Relaxed structures from a DFT study of the reaction Co(CO)3(NO)* → Co(CO)3* + NO* on Co/Si-terminated CoSi(100) precovered with 4.3 I per nm²

They can include metastable forms and reference structures, such as a clean host or a free molecule. Learned potentials proposed many of the starting structures, and made any amorphous part.

A slab (Co48I5Si48), relaxed in rev-vdW-DF2 with the first 48 atoms held:
101
Lattice="12.4992 0 0 -3.1248 9.3744 0 0 0 25" pbc="T T F"
Co 0 2.219 6
Co 6.25 2.219 6
Co 3.125 5.344 6
Co 9.374 5.344 6
Co 0 8.469 6
Co 6.25 8.469 6
Si 0.983 0 6.055
Si 7.232 0 6.055
Si 4.107 3.125 6.055
Si 10.357 3.125 6.055
Si 0.983 6.25 6.055
Si 7.232 6.25 6.055
Si 4.687 0.58 6.874
Si 10.937 0.58 6.874
Co 2.468 1.562 6.929
Co 8.718 1.562 6.929
Si 1.562 3.704 6.874
Si 7.812 3.704 6.874
Co -0.657 4.687 6.929
Co 5.593 4.687 6.929
Si -1.562 6.829 6.874
Si 4.687 6.829 6.874
Co 2.468 7.812 6.929
Co 8.718 7.812 6.929
Co 4.687 2.468 8.21
Co 10.937 2.468 8.21
Co 1.562 5.593 8.21
Co 7.812 5.593 8.21
Co -1.562 8.718 8.21
Co 4.687 8.718 8.21
Si 0.58 1.562 8.264
Si 6.829 1.562 8.264
Si 3.704 4.687 8.264
Si 9.954 4.687 8.264
Si 0.58 7.812 8.264
Si 6.829 7.812 8.264
Co 5.344 0 9.139
Co 11.594 0 9.139
Si 3.125 0.983 9.084
Si 9.374 0.983 9.084
Co 2.219 3.125 9.139
Co 8.469 3.125 9.139
Si 0 4.107 9.084
Si 6.25 4.107 9.084
Co -0.906 6.25 9.139
Co 5.344 6.25 9.139
Si 3.125 7.232 9.084
Si 9.374 7.232 9.084
Co 0.017 2.218 10.422
Co 6.261 2.219 10.424
Co 3.144 5.347 10.417
Co 9.39 5.342 10.417
Co 0.014 8.461 10.415
Co 6.266 8.47 10.417
Si 4.115 3.121 10.487
Si 10.362 3.114 10.486
Si 0.988 6.244 10.489
Si 7.239 6.242 10.482
Si -2.142 9.365 10.485
Si 4.113 9.368 10.485
Si 4.698 0.562 11.326
Si 10.956 0.555 11.328
Co 2.485 1.528 11.3
Co 8.735 1.535 11.332
Si 1.573 3.68 11.303
Si 7.827 3.681 11.323
Co -0.636 4.654 11.331
Co 5.613 4.663 11.333
Si -1.548 6.801 11.318
Si 4.704 6.812 11.32
Co 2.482 7.788 11.339
Co 8.735 7.782 11.332
Co 4.727 2.509 12.605
Co 10.971 2.485 12.589
Co 1.612 5.597 12.591
Co 7.853 5.617 12.584
Co -1.528 8.731 12.587
Co 4.724 8.747 12.589
Si 0.578 1.525 12.839
Si 6.817 1.518 12.789
Si 9.94 4.638 12.786
Si 3.714 4.666 12.806
Si 0.569 7.763 12.789
Si 6.819 7.774 12.782
Si 3.212 0.94 13.449
Co 2.211 3.048 13.407
Si 9.493 0.92 13.543
Co 8.455 3.021 13.468
Si 0.117 4.032 13.532
Si 6.375 4.058 13.544
Co -0.914 6.141 13.46
Co 5.343 6.166 13.462
Si 3.248 7.177 13.535
Si 9.491 7.16 13.541
Co 2.183 9.283 13.485
Co 8.458 9.272 13.471
I 8.726 2.098 15.874
I -0.626 5.238 15.871
I 5.563 5.184 15.865
I 2.478 8.304 15.876
I 8.737 8.311 15.876
